Computed values

CuVMo₃S₈ (P2₁/c, #14), face: (0 1 3) by DFT (r2SCAN) → mean surface energy of the equilibrium shape 0.63 J/m², share of the equilibrium shape on its main form of face 59 %, flatness of the equilibrium shape 3.78, elongation of the equilibrium shape 1.13, sphericity of the equilibrium shape 0.69, formation energy of a 5 nm particle -0.807 eV per atom
Ca3MgSnTe5 (Imm2) by r2SCAN+rVV10 → net moment 0.00 μB per atom
Ag₄AlTe₂I₃ (I4̄m2, #119) by DD-RSH-CAM with spin-orbit coupling → calculated band gap 2.05 eV
Hf₃SiO₈ (I4̄2m, #121) by hybrid DFT (HSE06) → net moment 0.00 μB per atom